{"formula": "Nb₂PtZn", "sg": "Pmmm", "xc": "r2SCAN", "V/N [Å3/atom]": 16.0}
{"formula": "TbMo₆Se₈ Chevrel phase", "xc": "r2SCAN", "bare Drude plasma energy [eV]": 1.25, "minimum principal-axis bare plasma energy ħω_p,min [eV]": 0.83, "lowest plasmon energy [eV]": 21.11, "solar absorptivity of the opaque material [%]": 60, "luminous transmittance T_lum for a 10 nm thin film [%]": 28, "spectral width of the indefinite-permittivity range [eV]": 0.00}